DFT results

4H-silicon carbide, gold interstitial by DFT (r2SCAN) → r_min(Au–C), charge state q = +1 1.96 Å, r_min(Au–C), charge state q = 0 1.98 Å, r_min(Au–C), charge state q = -1 2.05 Å